compound	system	functional	remark	vacuum level at the polarization's positive face minus that at its negative face [eV]
freestanding (111)-oriented ZrO₂ thin film 5 cation layers thick, cut from the ferroelectric orthorhombic Pca2_1 phase	polarization along c, HCl adsorbed on both sides, 3 per side per 46 Å² surface cell	LDA on r2SCAN+rVV10 geometries	not checked against measurements; it may have no barrier to the lower form; sensitive to the arrangement of H; only metastable	-1.83
freestanding (011)-oriented HfO₂ thin film 8 cation layers thick, cut from the ferroelectric orthorhombic Pca2_1 phase	polar axis: c, cell area: 37 Å², positive face: N replaces O, negative face: H⁺ added, 1 of each per cell	PBEsol on r2SCAN+rVV10 geometries	not checked against measurements; sensitive to the arrangement of H	0.27
freestanding (101)-oriented Hf₀.₅Zr₀.₅O₂ thin film 8 cation layers thick, cut from the ferroelectric orthorhombic Pca2_1 phase	polar axis c, Hf and Zr in alternate planes, with 1 × (O replaced by N on the positive face and H⁺ added on the negative face) per 37 Å² cell	LDA on r2SCAN+rVV10 geometries	not checked against measurements; sensitive to the arrangement of H	0.33